Computed values

With r2SCAN, we obtain for the F_{O}-Vac_{O} complex in α-quartz O2Si (total magnetic moment 1 μB for q = 0 and 0 μB for q = -1, metastable configuration at q = 0) (remark: it has rearranged away from the named sites; one vibration describes it poorly; such values missed their lab check) a dimensionless Huang–Rhys coupling constant S for the defect relaxing in charge state 0 from its charge -1 geometry of 93, a 1D effective phonon energy ħΩ, charge 0, 0/-1 CCD of 21 meV, a dimensionless Huang–Rhys coupling constant S for the defect relaxing in charge state -1 from its charge 0 geometry of 83, a 1D effective phonon energy ħΩ, charge -1, 0/-1 CCD of 36 meV and a spectral width of the emission at T = 0 K (h⁺ capture, initial q = -1) of 0.61 eV. Calculations on the C_{O}-Vac_{O} complex in monoclinic HfO2 (O sites with 4 Hf ligands, mean bond length 2.20 Å, and 3 Hf ligands, mean bond length 2.08 Å, net spin moment 0 μB when the charge is +2 and 1 μB when it is +1, metastable geometry at charge +2) with HSE06 (remark: one charge is never the lowest (negative U); a lower electronic state was found; one vibration describes it poorly; such values missed their lab check) yield a dimensionless Huang–Rhys coupling constant S for the defect relaxing in charge state +2 from its charge +1 geometry of 41, a 1D effective phonon energy ħΩ, charge +2, +2/+1 CCD of 33 meV, a dimensionless Huang–Rhys coupling constant S for the defect relaxing in charge state +1 from its charge +2 geometry of 96 and a 1D effective phonon energy ħΩ, charge +1, +2/+1 CCD of 32 meV.